Compound & Space group & Case & Method & Remark & Result \\
\hline
4H-silicon carbide & - & Si self-interstitial (Si_i), total spin moment of 0 μB in the +4 charge state and 1 μB in the +3 charge state, with a metastable structure in the +3 charge state & HISS & one charge is never the lowest (negative U); an unsure charge correction & generalized coordinate change ΔQ, charge states +4/+3 0.69 amu^½ Å; largest atom displacement on changing charge state, +4/+3 0.06 Å \\
cubic diamond (carbon) & - & Ga on a lattice site (Ga_C), spin-polarized, total moment 2 μB at charge state +1 and 1 μB at charge state 0 & r²SCAN & one charge would lose its carrier to a band & generalized coordinate change ΔQ, charge states +1/0 0.45 amu^½ Å; largest atom displacement on changing charge state, +1/0 0.04 Å \\
diamond cubic silicon & Fd-3m & Ag on a lattice site (Ag_Si), spin-polarized, total moment 1 μB at charge state 0 and 2 μB at charge state -1 & DD-r2SCAN & the spin is unsure & generalized coordinate change ΔQ, charge states 0/-1 1.67 amu^½ Å; largest atom displacement on changing charge state, 0/-1 0.10 Å \\
bixbyite indium oxide & - & substitutional Cu impurity at the In site (Cu_In), In site with 6 O ligands, mean bond length 2.19 Å, net spin moment 2 μB when the charge is 0 and 1 μB when it is -1, metastable geometry at charge 0 & r²SCAN & - & generalized coordinate change ΔQ, charge states 0/-1 2.28 amu^½ Å; largest atom displacement on changing charge state, 0/-1 0.25 Å \\
ZB gallium arsenide & - & missing Ga atom (v_Ga), spin-polarized, total moment 2 μB at charge state -1 and 1 μB at charge state -2 & HISS & - & generalized coordinate change ΔQ, charge states -1/-2 3.84 amu^½ Å; largest atom displacement on changing charge state, -1/-2 0.31 Å \\
monoclinic gallium oxide & - & substitutional As impurity at the O site (As_O), O site type: 4 × Ga at mean 2.01 Å, spin polarization 0 μB at q = +5 and 1 μB at q = +4 & DD-r2SCAN & it has rearranged away from the named sites; the same atoms are lower as another defect; one charge is never the lowest (negative U); an unsure charge correction & generalized coordinate change ΔQ, charge states +5/+4 4.04 amu^½ Å; largest atom displacement on changing charge state, +5/+4 0.30 Å \\
monoclinic hafnium oxide & P2$_1$/c & technetium incorporated on the hafnium sublattice, net spin moment: 0 μB for charge +3, 1 μB for charge +2 & r²SCAN & - & generalized coordinate change ΔQ, charge states +3/+2 1.88 amu^½ Å; largest atom displacement on changing charge state, +3/+2 0.12 Å \\
In on Al's site near the interface of amorphous Al2O3 on amorphous InGaZnO4 & - & 0.2 Å into the amorphous InGaZnO4 from interface 1, at a site bonded to 5 O & HSE & one site in one model; a metastable level; this method missed its lab check; includes rebonding & offset ΔQ of the potential energy minima in the configuration coordinate diagram, +2/+1 10.6 amu^½ Å \\
beta-silicon nitride & - & substitutional Hf impurity at the Si site (Hf_Si), spin-polarized, total moment 0 μB at charge state 0 and 1 μB at charge state -1 & HISS & - & generalized coordinate change ΔQ, charge states 0/-1 2.44 amu^½ Å; largest atom displacement on changing charge state, 0/-1 0.15 Å \\
wurtzite GaN & P63mc & K on Ga's site, net spin 1 μB at charge -1 and 0 μB at charge -2 & HISS & - & generalized coordinate change ΔQ, charge states -1/-2 2.16 amu^½ Å; largest atom displacement on changing charge state, -1/-2 0.17 Å \\
H_i near the SiO2/GaN interfaces (polar faces of GaN) & - & N-face (000-1) GaN/SiO2 interface 2, 2.2 Å on the GaN side, bonded to 1 N in charge state +1, to 3 Ga in charge state -1 & HSE & one site in one model; this method missed its lab check; includes rebonding & offset ΔQ of the potential energy minima in the configuration coordinate diagram, +1/-1 8.9 amu^½ Å \\
a Ga vacancy near the interface of Al2O3 on GaN(0001) & - & 0.8 Å into the GaN from interface 1, the Ga face, (0001), of GaN against Al2O3, at a site bonded to 3 N + 1 O & HSE & one site in one model; the defect moves or rebonds away from this site; includes a wider rearrangement of the stack; not converged with the cell's size; this method missed its lab check; includes rebonding & offset ΔQ of the potential energy minima in the configuration coordinate diagram, +2/-2 22.7 amu^½ Å \\
wurtzite AlN & P63mc & Ge on N's site, net spin 2 μB at charge +1 and 1 μB at charge 0 & DD-r2SCAN & - & generalized coordinate change ΔQ, charge states +1/0 1.70 amu^½ Å; largest atom displacement on changing charge state, +1/0 0.23 Å \\
alpha-alumina & R-3c & substitutional Ir impurity at the Al site (Ir_Al), spin-polarized, total moment 3 μB at charge state +3 and 2 μB at charge state +2 & DD-r2SCAN & - & generalized coordinate change ΔQ, charge states +3/+2 1.09 amu^½ Å; largest atom displacement on changing charge state, +3/+2 0.10 Å \\
A-type lanthanum oxide & - & substitutional Mn impurity at the La site (Mn_La), spin-polarized, total moment 2 μB at charge state +4 and 1 μB at charge state +3 & HSE & the spin is unsure; may be a broken-symmetry spin state & generalized coordinate change ΔQ, charge states +4/+3 4.42 amu^½ Å; largest atom displacement on changing charge state, +4/+3 0.33 Å \\
monoclinic zirconia & - & missing Zr atom (v_Zr), total spin moment of 0 μB in the -2 charge state and 1 μB in the -3 charge state, with a metastable structure in the -3 charge state & HSE & one charge is never the lowest (negative U) & generalized coordinate change ΔQ, charge states -2/-3 6.92 amu^½ Å; largest atom displacement on changing charge state, -2/-3 1.22 Å \\
near-interface Si dangling bond with three O neighbours in SiO2/Si(001) (model 4) & - & z = 3.8 Å into amorphous SiO2, with z = 0 at interface 1 & HSE & one site in one model; one charge is only metastable; this method missed its lab check; includes rebonding & offset ΔQ of the potential energy minima in the configuration coordinate diagram, +1/0 6.2 amu^½ Å \\
oxygen interstitial close to the amorphous HfO2/amorphous InGaZn4O7 interface & - & 3.1 Å into the amorphous InGaZn4O7 from interface 1, bonded to 1 Ga + 1 In + 2 Zn at charge 0, bonded to 1 Ga + 1 In + 2 Zn at charge -2 & HSE & one site in one model; a metastable level; the glass itself may hold the carrier; includes a wider rearrangement of the stack; this method missed its lab check; includes rebonding & offset ΔQ of the potential energy minima in the configuration coordinate diagram, 0/-1 6.5 amu^½ Å \\
zinc-blende SiGe & F-43m & Nb on Si's site, an ordered alloy, net spin 0 μB at charge +1 and 1 μB at charge 0 & HISS & one charge would lose its carrier to a band & generalized coordinate change ΔQ, charge states +1/0 10.19 amu^½ Å; largest atom displacement on changing charge state, +1/0 0.83 Å \\
monoclinic InGaZnO4 (IGZO) & P2/m & substitutional Pt impurity at the Ga site (Pt_Ga), cation-ordered structure, total magnetic moment 1 μB for q = +2 and 0 μB for q = +1 & DD-r2SCAN & - & generalized coordinate change ΔQ, charge states +2/+1 2.97 amu^½ Å; largest atom displacement on changing charge state, +2/+1 0.13 Å \\
an O vacancy near the interface of Al2O3 on 4H-SiC(0001) & - & 2.9 Å into the amorphous Al2O3 from interface 1, the Si face, (0001), of 4H-SiC against Al2O3, at a site bonded to 3 Al & HSE & one site in one model; a metastable level; includes a wider rearrangement of the stack; not converged with the cell's size; a lower structure may be missing; this method missed its lab check; includes rebonding & offset ΔQ of the potential energy minima in the configuration coordinate diagram, +2/+1 19.8 amu^½ Å \\
near-interface O dangling bond back-bonded to two Hf for amorphous HfO2 on monolayer WS2 & - & z = 1.2 Å into amorphous HfO2, with z = 0 at interface 1 & HSE06+D3(BJ) & one site in one model; a metastable level; the glass itself may hold the carrier; this method missed its lab check; includes rebonding & offset ΔQ of the potential energy minima in the configuration coordinate diagram, +1/0 11.2 amu^½ Å \\
O vacancy near the amorphous HfO2/amorphous InGaZnO4 interface & - & distance to interface 2 = 6.5 Å, in a-InGaZnO4, nearest neighbors 1 × Ga, 1 × In, 1 × Zn & HSE & one site in one model; the glass itself may hold the carrier; a nearby site is lower; a lower state of another sort isn't counted; a lower structure may be missing; this method missed its lab check; includes rebonding & offset ΔQ of the potential energy minima in the configuration coordinate diagram, +2/0 16.3 amu^½ Å \\
O vacancy near the interface of a SiO2 layer on top of Si3N4 & - & a-SiO2 side, 2.6 Å from interface 2, site with 2 Si nearest neighbors & HSE & one site in one model; not converged with the cell's size; this method missed its lab check; includes rebonding & offset ΔQ of the potential energy minima in the configuration coordinate diagram, +2/0 12.6 amu^½ Å \\